Simulation summary

According to RPBE, adsorption structure of SiH2 on unterminated cubic TaN(100), distorted (molecular adsorbate, areal density 0.65 nm⁻²) (remark: the thin slab distorts; the surface is metastable, as it has a lower form; a bond of the surface opens) has a shortest bond length between an Si atom of the adsorbate and an N atom of the surface of 1.70 Å.